DFT results

We ran r2SCAN meta-GGA on the (20-1) surface of Y2MoCrSi2C (space group Cm) (ending in Cr over Si) and found that its WF is 4.30 eV.

We ran r²SCAN+rVV10 with HSE06 band edges on Y substituting for Sr (YSr) in rock-salt strontium monoselenide (space group Fm3̄m, cubic) (remark: further charges may be stable) and found that its E(+1/0) - E_VBM is 3.00 eV and its E_CBM - E(+1/0) is 0.06 eV.